DFT results

r2SCAN run on Gd5AgS8 (space group I-4, #82) finished: hole effective density of states (Nv) at room temperature = 7.3e+19 per cm³, VB1–VB2 splitting in the spin channel of the VBM = 0.62 eV, magnitude of the VBM offset between spin channels = 0.01 eV
r²SCAN+U run on CoCrPaO6 (space group P-1, #2) finished: hole effective density of states (Nv) at room temperature = 2.3e+20 per cm³, VB1–VB2 splitting in the spin channel of the VBM = 0.02 eV, magnitude of the VBM offset between spin channels = 0.16 eV
r²SCAN+U run on Na2CoV2O4F6·2H2O (space group P21/c, #14) finished: hole effective density of states (Nv) at room temperature = 6.3e+20 per cm³, VB1–VB2 splitting in the spin channel of the VBM = 0.00 eV, magnitude of the VBM offset between spin channels = 0.38 eV
r²SCAN+rVV10 run on ThPuCl6 (space group R-3) finished: hole effective density of states (Nv) at room temperature = 6.4e+20 per cm³, VB1–VB2 splitting in the spin channel of the VBM = 0.00 eV
r2SCAN run on Tl3Pu2TiS6 (space group C2/m) finished: hole effective density of states (Nv) at room temperature = 2.2e+20 per cm³, VB1–VB2 splitting in the spin channel of the VBM = 0.00 eV, magnitude of the VBM offset between spin channels = 1.02 eV
r²SCAN+rVV10 run on BaNpCl6 (space group R-3, #148) finished: hole effective density of states (Nv) at room temperature = 1.1e+21 per cm³, VB1–VB2 splitting in the spin channel of the VBM = 0.00 eV, magnitude of the VBM offset between spin channels = 1.11 eV
r²SCAN+U run on Fe5Ti3O12 (space group P1) finished: hole effective density of states (Nv) at room temperature = 1e+21 per cm³, VB1–VB2 splitting in the spin channel of the VBM = 0.06 eV, magnitude of the VBM offset between spin channels = 0.04 eV
r²SCAN+rVV10 run on AgSb2F12 (space group P-1, #2) finished: hole effective density of states (Nv) at room temperature = 1.4e+21 per cm³, VB1–VB2 splitting in the spin channel of the VBM = 0.25 eV
r2SCAN run on PbMnPuO6 (space group P-31c, #163) finished: hole effective density of states (Nv) at room temperature = 8.6e+20 per cm³, VB1–VB2 splitting in the spin channel of the VBM = 0.00 eV, magnitude of the VBM offset between spin channels = 0.24 eV
r²SCAN+U run on MgCr2Sb2(PO4)4 (space group P-1, #2) finished: hole effective density of states (Nv) at room temperature = 8.2e+20 per cm³, VB1–VB2 splitting in the spin channel of the VBM = 0.00 eV, magnitude of the VBM offset between spin channels = 1.47 eV
r²SCAN+U+rVV10 run on NiMn2O6 (space group P-31m, #162) finished: hole effective density of states (Nv) at room temperature = 6.7e+20 per cm³, VB1–VB2 splitting in the spin channel of the VBM = 0.01 eV, magnitude of the VBM offset between spin channels = 0.20 eV
r²SCAN+rVV10 run on C24H22CoN8O4S2 (space group P-1, #2) finished: hole effective density of states (Nv) at room temperature = 6.7e+20 per cm³, VB1–VB2 splitting in the spin channel of the VBM = 0.05 eV, magnitude of the VBM offset between spin channels = 0.34 eV
r²SCAN+U run on Y2CrVO8 (space group F222, #22) finished: hole effective density of states (Nv) at room temperature = 3.3e+20 per cm³, VB1–VB2 splitting in the spin channel of the VBM = 2.01 eV, magnitude of the VBM offset between spin channels = 2.03 eV
r²SCAN+rVV10 run on AmBr2 (space group Pnma, #62) finished: hole effective density of states (Nv) at room temperature = 5.9e+20 per cm³, VB1–VB2 splitting in the spin channel of the VBM = 0.00 eV
r2SCAN run on HgCrNpO6 (space group C2/c, #15) finished: hole effective density of states (Nv) at room temperature = 4.7e+19 per cm³, VB1–VB2 splitting in the spin channel of the VBM = 0.17 eV, magnitude of the VBM offset between spin channels = 0.87 eV
r²SCAN+U run on SrEuVO2Br2 (space group I4mm) finished: hole effective density of states (Nv) at room temperature = 1.2e+21 per cm³, VB1–VB2 splitting in the spin channel of the VBM = 0.00 eV, magnitude of the VBM offset between spin channels = 0.34 eV